formula, space group, method, result
RbLiGa2H8, R-3, r2SCAN meta-GGA, calculated bandgap energy 5.53 eV
Ba3Fe2SnO9, P-3m1, r2SCAN+U, iron electric field gradient (V_zz) 0.22 ×10²¹ V/m²; Fe-site field-gradient asymmetry parameter 0.00; tin electric field gradient (V_zz) -0.54 ×10²¹ V/m²; Sn-site field-gradient asymmetry parameter 0.00
Ag2NiMnO4, P2/m, r2SCAN+U, number of 2p electrons per oxygen atom in filled states 5.1; mean energy of the filled oxygen 2p states measured from the valence band edge -4.11 eV
C16H12Br2N4O, Fdd2, r2SCAN+rVV10, nearest-neighbour bond length d(H–O) 0.98 Å; nearest-neighbour bond length d(C–H) 1.08 Å; nearest-neighbour bond length d(C–N) 1.31 Å; C–C nearest-neighbor distance 1.38 Å; nearest-neighbour bond length d(C–Br) 1.90 Å
Sc4Mg5Zr, P4/mmm, r2SCAN meta-GGA, number of 3d electrons per scandium atom in filled states 2.1; normalized first moment of the occupied Sc 3d projected density of states about E_F -0.91 eV; number of 4d electrons per zirconium atom in filled states 3.6; normalized first moment of the occupied Zr 4d projected density of states about E_F -1.14 eV
Gd3NbO7, Pc, r2SCAN meta-GGA, splitting between the top valence band and the next same-spin band 0.07 eV
Ni2ZnAl, P4/mmm, r2SCAN meta-GGA, reflectivity (450 nm) 40 %; reflectivity (550 nm) 49 %; reflectivity (633 nm) 55 %; reflectivity (650 nm) 57 %
La5Co2Ni, I4/mcm, r2SCAN+SOC, m_orb(Co) for M ∥ c 0.061 μ_B; local orbital moment on Co for spin quantisation along the a axis 0.062 μ_B
In2GaBi, P4/mmm, r2SCAN+rVV10, formation energy per atom 0.11 eV per atom
Rb3Ba2UO6, C2/m, r2SCAN+U, distance to the convex hull 0.0 meV atom⁻¹; theoretical density 5.85 g cm⁻³
La2PdAu3Ge4, P4mm, r2SCAN meta-GGA, "lightness in the CIE L*a*b* color space 77; a* coordinate in CIELAB color space -2; CIELAB b* (+ yellow, − blue) 1; CIELAB chroma C* 2"
Sc4GeAsS2, P2/m, r2SCAN meta-GGA, bare Drude plasma energy 3.90 eV; lowest plasmon energy 17.99 eV; fraction of incident sunlight absorbed by an opaque specimen 59 %; light transmittance τ_v of a 10 nm layer 37 %; hyperbolic bandwidth 0.00 eV; absorptive part ε_2 of the interband dielectric function averaged from 800 to 2500 nm 6.5
W2Mo5Cr, P2/m, r2SCAN meta-GGA, "free-carrier plasma frequency 5.19 eV; √⟨v_F²⟩ 6.10 ×10⁵ m/s; ρ·λ 12.2 ×10⁻¹⁶ Ω m²; ħω_p,min 4.97 eV; maximum plasma frequency 5.43 eV; ρ × λ (best axis) 11.0 ×10⁻¹⁶ Ω m²"
BaSrPd, Imma, r2SCAN meta-GGA, mean Bader effective charge Q_B of Ba 0.97 e; mean Bader effective charge Q_B of Sr 0.86 e; mean Bader effective charge Q_B of Pd -1.83 e
La2AlVO6, P21/c, HSE06 hybrid DFT, calculated min. direct gap 2.77 eV
Eu(NO3)(OH)2, P2_1, HSE06 hybrid DFT, calculated min. direct gap 3.56 eV